Calculated properties

tetragonal Ra₂La₂Cu₂Ti₂O₁₁ [P4/mmm, #123] / r²SCAN shifted to the HSE06 gap / onset of direct absorption at 1 per μm: 3.16 eV / calculated onset above band gap: 0.60 eV / onset of direct absorption at 10 per μm: 3.22 eV / direct absorption at 589 nm: 0.00 per μm / efficiency of an ideal solar cell 0.5 μm thick by direct absorption: 2.5 %
monoclinic NiAl₂O₄ (nickel aluminate) [Cm, #8] / r²SCAN+U shifted to the HSE06 gap / onset of direct absorption at 1 per μm: 4.24 eV / calculated onset above band gap: 0.01 eV / onset of direct absorption at 10 per μm: 5.92 eV / direct absorption at 589 nm: 0.00 per μm / efficiency of an ideal solar cell 0.5 μm thick by direct absorption: 0.0 %
triclinic C₁₃H₈ClF₂NO [P1̄, #2] / r²SCAN+rVV10 shifted to the HSE06 gap / onset of direct absorption at 1 per μm: 3.95 eV / calculated onset above band gap: 0.15 eV / onset of direct absorption at 10 per μm: 4.16 eV / direct absorption at 589 nm: 0.00 per μm / efficiency of an ideal solar cell 0.5 μm thick by direct absorption: 0.1 %
triclinic (N₂)(AsF₅) [P1, #1] / r²SCAN+rVV10 shifted to the HSE06 gap / onset of direct absorption at 1 per μm: 8.25 eV / calculated onset above band gap: 0.32 eV / onset of direct absorption at 10 per μm: 8.54 eV / direct absorption at 589 nm: 0.00 per μm / efficiency of an ideal solar cell 0.5 μm thick by direct absorption: 0.0 %
triclinic YNb₂O₅N [P1, #1] / r²SCAN shifted to the HSE06 gap / onset of direct absorption at 1 per μm: 3.96 eV / calculated onset above band gap: 0.03 eV / onset of direct absorption at 10 per μm: 4.17 eV / direct absorption at 589 nm: 0.00 per μm / efficiency of an ideal solar cell 0.5 μm thick by direct absorption: 0.0 %
triclinic Cm₂SiO₄(CO₃) [P1̄, #2] / r²SCAN shifted to the HSE06 gap / onset of direct absorption at 1 per μm: 6.47 eV / calculated onset above band gap: 0.08 eV / onset of direct absorption at 10 per μm: 6.68 eV / direct absorption at 589 nm: 0.00 per μm / efficiency of an ideal solar cell 0.5 μm thick by direct absorption: 0.0 %
S [C2] / r²SCAN+rVV10 shifted to the HSE06 gap / onset of direct absorption at 1 per μm: 3.27 eV / calculated onset above band gap: 0.18 eV / onset of direct absorption at 10 per μm: 3.32 eV / direct absorption at 589 nm: 0.00 per μm / efficiency of an ideal solar cell 0.5 μm thick by direct absorption: 2.3 %
Ba3Ti2O7 [I4/mmm] / r²SCAN shifted to the HSE06 gap / onset of direct absorption at 1 per μm: 3.48 eV / calculated onset above band gap: 0.09 eV / onset of direct absorption at 10 per μm: 4.12 eV / direct absorption at 589 nm: 0.00 per μm / efficiency of an ideal solar cell 0.5 μm thick by direct absorption: 1.0 %
Rb2CaThS4 [P2/m] / r²SCAN+rVV10 shifted to the HSE06 gap / onset of direct absorption at 1 per μm: 3.72 eV / calculated onset above band gap: 0.53 eV / onset of direct absorption at 10 per μm: 4.13 eV / direct absorption at 589 nm: 0.00 per μm / efficiency of an ideal solar cell 0.5 μm thick by direct absorption: 0.9 %
orthorhombic PbAl₂Se₂S₂ [Cccm, #66] / r²SCAN+rVV10 shifted to the HSE06 gap / onset of direct absorption at 1 per μm: 3.33 eV / calculated onset above band gap: 0.31 eV / onset of direct absorption at 10 per μm: 3.43 eV / direct absorption at 589 nm: 0.00 per μm / efficiency of an ideal solar cell 0.5 μm thick by direct absorption: 2.2 %
monoclinic TiP₄O₁₂ [C2/c, #15] / r²SCAN shifted to the HSE06 gap / onset of direct absorption at 1 per μm: 4.19 eV / calculated onset above band gap: 0.01 eV / onset of direct absorption at 10 per μm: 4.24 eV / direct absorption at 589 nm: 0.00 per μm / efficiency of an ideal solar cell 0.5 μm thick by direct absorption: 0.0 %
monoclinic BaCa₂CdBr₈ [P2/m, #10] / r²SCAN+rVV10 shifted to the HSE06 gap / onset of direct absorption at 1 per μm: 4.50 eV / calculated onset above band gap: 0.13 eV / onset of direct absorption at 10 per μm: 5.02 eV / direct absorption at 589 nm: 0.00 per μm / efficiency of an ideal solar cell 0.5 μm thick by direct absorption: 0.0 %
orthorhombic Cs₂BiBr₅ [Pnma, #62] / r²SCAN shifted to the HSE06 gap + SOC / onset of direct absorption at 1 per μm: 3.02 eV / calculated onset above band gap: 0.00 eV / onset of direct absorption at 10 per μm: 3.04 eV / direct absorption at 589 nm: 0.00 per μm / efficiency of an ideal solar cell 0.5 μm thick by direct absorption: 4.3 %
C12H24S4 [P21] / r²SCAN+rVV10 shifted to the HSE06 gap / onset of direct absorption at 1 per μm: 5.47 eV / calculated onset above band gap: 0.06 eV / onset of direct absorption at 10 per μm: 6.66 eV / direct absorption at 589 nm: 0.00 per μm / efficiency of an ideal solar cell 0.5 μm thick by direct absorption: 0.0 %
monoclinic KSr₂SbCl₈ [P2/m, #10] / r²SCAN+rVV10 shifted to the HSE06 gap / onset of direct absorption at 1 per μm: 3.92 eV / calculated onset above band gap: 0.00 eV / onset of direct absorption at 10 per μm: 4.16 eV / direct absorption at 589 nm: 0.00 per μm / efficiency of an ideal solar cell 0.5 μm thick by direct absorption: 0.1 %
orthorhombic ZnFeAlO₄ [Imma, #74] / r²SCAN+U shifted to the HSE06 gap / onset of direct absorption at 1 per μm: 3.43 eV / calculated onset above band gap: 0.42 eV / onset of direct absorption at 10 per μm: 4.66 eV / direct absorption at 589 nm: 0.00 per μm / efficiency of an ideal solar cell 0.5 μm thick by direct absorption: 1.1 %
orthorhombic K₂PbI₄ [Cmmm, #65] / r²SCAN shifted to the HSE06 gap + SOC / onset of direct absorption at 1 per μm: 3.18 eV / calculated onset above band gap: 0.18 eV / onset of direct absorption at 10 per μm: 3.20 eV / direct absorption at 589 nm: 0.00 per μm / efficiency of an ideal solar cell 0.5 μm thick by direct absorption: 2.7 %
triclinic C₈H₁₇ClF₂N₃O₂P [P1̄, #2] / r²SCAN+rVV10 shifted to the HSE06 gap / onset of direct absorption at 1 per μm: 5.35 eV / calculated onset above band gap: 0.01 eV / onset of direct absorption at 10 per μm: 6.54 eV / direct absorption at 589 nm: 0.00 per μm / efficiency of an ideal solar cell 0.5 μm thick by direct absorption: 0.0 %
tetragonal Cs₂OsO₂Cl₄ [I4/mmm, #139] / r²SCAN+rVV10 shifted to the HSE06 gap / onset of direct absorption at 1 per μm: 4.47 eV / calculated onset above band gap: 1.37 eV / onset of direct absorption at 10 per μm: 4.65 eV / direct absorption at 589 nm: 0.00 per μm / efficiency of an ideal solar cell 0.5 μm thick by direct absorption: 0.2 %
C8H5NO3 [P21/c] / r²SCAN+rVV10 shifted to the HSE06 gap / onset of direct absorption at 1 per μm: 2.83 eV / calculated onset above band gap: 0.03 eV / onset of direct absorption at 10 per μm: 2.96 eV / direct absorption at 589 nm: 0.00 per μm / efficiency of an ideal solar cell 0.5 μm thick by direct absorption: 6.1 %
FrHBr2 [C2/c] / r²SCAN+rVV10 shifted to the HSE06 gap / onset of direct absorption at 1 per μm: 5.66 eV / calculated onset above band gap: 0.16 eV / onset of direct absorption at 10 per μm: 6.39 eV / direct absorption at 589 nm: 0.00 per μm / efficiency of an ideal solar cell 0.5 μm thick by direct absorption: 0.0 %
monoclinic CsLiCeBr₅ [C2/c, #15] / r²SCAN+U shifted to the HSE06 gap / onset of direct absorption at 1 per μm: 6.13 eV / calculated onset above band gap: 1.33 eV / onset of direct absorption at 10 per μm: 7.08 eV / direct absorption at 589 nm: 0.00 per μm / efficiency of an ideal solar cell 0.5 μm thick by direct absorption: 0.0 %
rhombohedral RbBi(SO₄)₂ [R3̄, #148] / r²SCAN shifted to the HSE06 gap + SOC / onset of direct absorption at 1 per μm: 4.73 eV / calculated onset above band gap: 0.07 eV / onset of direct absorption at 10 per μm: 4.73 eV / direct absorption at 589 nm: 0.00 per μm / efficiency of an ideal solar cell 0.5 μm thick by direct absorption: 0.0 %
trigonal Cs₂LiAgF₆ [P3̄m1, #164] / r²SCAN shifted to the HSE06 gap / onset of direct absorption at 1 per μm: 4.02 eV / calculated onset above band gap: 1.04 eV / onset of direct absorption at 10 per μm: 4.34 eV / direct absorption at 589 nm: 0.00 per μm / efficiency of an ideal solar cell 0.5 μm thick by direct absorption: 0.0 %